Calculated properties

harmonic transition-state theory on r2SCAN+rVV10//rev-vdW-DF2 gives Rh(CH₂CHCH₂)(CO)₂* → Rh(CH₂CHCH₂)(CO)* + CO* on Si-terminated RhSi(011) (MnP type, lattice parameters b < a < c) (remark: the same calculation in rev-vdW-DF2 missed its lab check on barriers) a log10 of the forward rate constant in s⁻¹ (200 °C) of 7.6, a log10 of the forward rate constant in s⁻¹ (300 °C) of 8.6, a log10 of the forward rate constant in s⁻¹ (400 °C) of 9.4, a log10 of the backward rate constant in s⁻¹ (300 °C, per site at unit coverages) of 5.9 and a log10 of the reaction probability per collision from the gas (300 °C) of 0.0.
r2SCAN with semicore states predicts that an O atom (bonded to 2 In and 1 Ga at 1.98 to 2.10 Å) in amorphous In-Ga-Zn oxide (In:Ga:Zn = 2:2:1) (defect-free, quenched sample 2) (remark: such values missed their lab check; a learned potential made the glass) has a quadrupole coupling C_Q of ¹⁷O of 5.70 MHz.
HSE06 on r2SCAN geometries predicts that an O atom (bonded to 1 Ga and 3 Zn at 1.90 to 2.06 Å) in melt-quenched amorphous InGaZnO₄ (quench rate 270 K/ps) (defect-free, quenched sample 3) (remark: such values missed their lab check; a learned potential made the glass) has a quadrupole coupling C_Q of ¹⁷O of 2.37 MHz.
scalar-relativistic LDA gives an isolated pair of neutral Si and Sn atoms (lowest electronic state found, head-on collision, by centre-of-mass energy) (remark: not checked against measurements) a distance of closest approach (at 1000 eV) of 0.547 Å and a distance of closest approach (at 3000 eV) of 0.3707 Å.
transition-state theory on r2SCAN+rVV10 predicts that an adsorbed Co monomer on Ta(110) stretched biaxially by 3% (remark: not checked against measurements; functionals disagree on its spin) has a rate per path of hopping in the easiest direction (25 °C) of 1400 s⁻¹, a rate per path of hopping in the easiest direction (100 °C) of 110000 s⁻¹, a rate per path of hopping in the easiest direction (250 °C) of 1.5e+07 s⁻¹ and a rate per path of hopping in the easiest direction (400 °C) of 2.2e+08 s⁻¹.
r2SCAN+rVV10//rev-vdW-DF2 gives SiClI* → SiCl* + I* on the Si-terminated tetragonal MoSi₂(112) surface (remark: not checked against measurements; the surface itself rearranges) a reaction energy (each species adsorbed separately) of -0.33 eV.
r2SCAN gives an excess carbon atom in a-Ta₂N (in one cell, at the most stable site, with nearby atoms Ta 2.12, Ta 2.16, Ta 2.18, Ta 2.20, Ta 2.27, Ta 2.42 Å away) (remark: a learned potential made the glass) a Bader charge of C of -1.86 e, a rough partial volume of C of 3.7 Å³ and a largest displacement of a host atom (one of Ta) of 0.20 Å.
DD-PBE0 on r2SCAN geometries predicts that an additional Co atom in carbon-doped oxide (SiCOH) with one methyl per Si atom (mean over cells' lowest sites) (remark: not checked against measurements; the glass is a bond-switching model; this method may prefer other sites) has a transition level above valence band (+1/0) of 5.92 eV and a transition level above valence band (0/-1) of 7.09 eV.